First-principles data

Within scalar-relativistic r2SCAN, the Se + I system (two neutral atoms in free space) (lowest electronic state found, spin-unrestricted) is found to have a number of unpaired electrons (n_α − n_β) at r = 2.2 Å of 1 and a number of unpaired electrons (n_α − n_β) at r = 2.4 Å of 1.
the K + Ba system (two neutral atoms in free space) (lowest electronic state found, spin-unrestricted) was studied in scalar-relativistic CCSD(T) (remark: unlike r2SCAN's), where its number of unpaired electrons (n_α − n_β) at r = 1.4 Å equals 1.
Within scalar-relativistic LDA, the Ni + Re system (two neutral atoms in free space) (lowest electronic state found, spin-unrestricted) (remark: unlike r2SCAN's) is found to have a number of unpaired electrons (n_α − n_β) at r = 1.1 Å of 1 and a number of unpaired electrons (n_α − n_β) at r = 1.4 Å of 3.
Within scalar-relativistic ωB97M-V, the P + Cr system (two neutral atoms in free space) (lowest electronic state found, spin-unrestricted) (remark: unlike r2SCAN's) is found to have a number of unpaired electrons (n_α − n_β) at r = 0.8 Å of 1.